The point defect Ti_Al in YAG (Al5O12Y3) (on the 16a site with 6 O neighbours at a mean 1.92 Å) was studied in HSE06 hybrid DFT (remark: the carriers may be the host's own; a charge may not be stable; this method missed its lab check), where its lowest stable net charge equals -1 e.
Within CCSD(T)//ωB97X-D3(BJ), the electron-attachment-induced fragmentation of vapor-phase RuOBr2 into RuOBr⁻ and neutral Br (remark: not checked against measurements; some of this molecule's thresholds have a large triples correction; a ground state's spin is unsure; spin-contaminated) is found to have a thermochemical threshold at 0 K of 0.55 eV.
Within r2SCAN+rVV10, MoF6 adsorbed on β-Si3N4(0001) with surface group densities of 6.0 nm⁻² (OH) and 6.0 nm⁻² (NH) (1.50 nm² cell) (remark: includes a surface proton's move; the slab has a lower form) is found to have a change in the cell's dipole moment on adsorption (positive if its positive end points outward) of 0.08 e Å, a ZPE correction to the adsorption energy of 0.06 eV and a molar entropy of adsorption (harmonic) at 250 °C and 1 bar of -172 J/(mol K).
An N atom (in C5H9N2, which has no bond to the surface; bonded to 3 C; one of 2 alike) of reacted 1,3-dimethylimidazol-2-ylidene (turned into C5H9N2 (with H from the slab, with no bond to the surface)) on O-terminated TiN(111) (1 ML of O on the sites of the next N layer, with H on one third of the O atoms) (coverage 1.08 per nm²) was studied in r2SCAN+rVV10 (remark: an idealized termination; other products may be lower), where its shortest N–C bond length equals 1.33 Å, its max. N-C bond distance equals 1.45 Å and its vertical distance above the highest heavy atom of the adsorbate-free surface equals 2.5 Å.
Within r2SCAN+rVV10, the reaction O-SiMe3* + Sn(NMe2)4 → O-Sn(NMe2)3* + SiMe3(NMe2) (inhibitor's displacement; following O-H* + SiMe3(NMe2) → O-SiMe3* + HNMe2; the grafted Si is bonded to one O of the surface) on SiO2(101) surface (α-cristobalite) bearing 4.9 OH/nm² as single silanols (1.63 nm² cell) (remark: not checked against measurements; includes a rearrangement after desorption) is found to have an energy required to desorb the gaseous product of -0.14 eV.
adsorbed SiHN(CH3)2 on Mo(110) was studied in r2SCAN+rVV10//rev-vdW-DF2 (remark: the same calculation in rev-vdW-DF2 missed its lab check), where its E_form using CH4, NH3, SiH4 and H2 gases as references equals -0.56 eV.
Within DD-RSH-CAM, the point defect F_C in cubic diamond (C) is found to have a shortest F–C bond length, q = +1 of 1.36 Å, a displacement of F from the lattice site in charge state +1 of 0.39 Å, a shortest F–C bond length, q = 0 of 1.32 Å, a displacement of F from the lattice site in charge state 0 of 0.44 Å, a shortest F–C bond length, q = -1 of 1.30 Å and a displacement of F from the lattice site in charge state -1 of 0.49 Å.
GaN (wurtzite), Sc content 25% of cation sites ((0001) film at 0% biaxial strain, one quasi-random Ga36Sc12N48 cell, uniform polarization reversal through the layered hexagonal structure) was studied in r2SCAN+rVV10, where its transition-state volume per cation equals 22.59 Å³, its transition-state c/a ratio equals 1.496 and its calculated energy gap (at the transition state) equals 2.44 eV.
An O atom (neighbours In at 2.11 Å (which has 6 O), In at 2.12 Å (6 O), In at 2.21 Å (6 O)) in amorphous 5:1:3 indium-gallium-zinc oxide (defect-free, quenched sample 1, 1 eV broadening, energy scale calibrated to ZnO's measured peak) was studied in LAK with a full core hole on r2SCAN geometries (remark: such values missed their lab check; a learned potential made the glass), where its onset energy of the oxygen K-edge NEXAFS spectrum at the 0.25 Mb level equals 530.99 eV, its normalized first moment of the O K-edge XAS spectrum over 528–548 eV equals 538.56 eV, its O K-edge XAS peak position (1st of 5 peaks) equals 532.7 eV, its energy of the 2nd of 5 peaks in the O K-edge XANES equals 537.9 eV, its position of the 3rd of 5 oxygen K-edge X-ray absorption peaks equals 539.5 eV and its O K-edge XANES peak energy (peak 4 of 5) equals 544.1 eV.
Within r2SCAN meta-GGA, a single Na impurity atom in fluorosilicate glass (FSG) (SiOF) with 7% F (charge +1, mean over cells' lowest sites) (remark: the glass is a bond-switching model) is found to have a q_Bader(Na) of 0.93 e and a N↑ − N↓ of 0 μ_B.
Within PBEsol on r2SCAN+rVV10 geometries, a shorted FeCAP made of (001)-oriented Pca21 HfO2 and (0001)-oriented, boron-terminated ZrB2 electrodes (8 cation planes thick, AlB2-type ZrB2 strained to fit the film, abrupt single-domain model, polarization counted from cubic fluorite) (remark: not checked against measurements) is found to have an out-of-plane electric field Ez inside the film (negative if antiparallel to P) of 3.9 MV/cm.
[Si(C2H2O3)(OH)2(H2O)] in aqueous solution (trigonal bipyramidal, singlet, ligand bound by 1 alcohol O and 1 carboxyl O; ligand, in any protonation state: glycolate) was studied in ωB97M-V/SMD//B3LYP-D4 with no outer waters, where its Wiberg bond order from Si to the ligand's alcohol O equals 0.68, its Wiberg bond order of the Si–O(carboxyl) bond equals 0.51, its lowest Si–OH WBI equals 0.73, its Si–OH Wiberg bond order (highest value) equals 0.74 and its Wiberg bond index for Si–O(aqua) equals 0.35.